DFT results

## Ag7InSn2 (C2/m)
GAM results
V/N: 20.7 Å³/atom

## Hf3Ti2S2Se8 (C2/m)
r2SCAN+D3(BJ)-ATM results
remark: doubtful: it includes the strain energy of another functional's geometry
enthalpy of formation: -1.51 eV/atom